Calculated properties

GaAsS4 in I-4; optB88-vdW; CBM effective mass: 0.89 m₀
Sr2AuO2Br in R-3m; DFT (r2SCAN); CBM effective mass: 0.63 m₀
Na6OPo2 in P-3m1; MS-B86bl; CBM effective mass: 0.14 m₀
Mg2AsN3 in Cmc2_1; DFT (r2SCAN); CBM effective mass: 0.29 m₀